First-principles data

Within r2SCAN, the Al(111) (A1)/NiAl(110) (CsCl prototype) heterojunction (lower crystal first, 10:6 ratio of surface cells, max. strain 0.7%, 19° between close-packed directions of adjacent crystals) (remark: an idealized interface) is found to have a lower aluminum net Bader charge per unit area of 5.8 e/nm² and a Bader net charge per unit area, upper NiAl of -5.8 e/nm².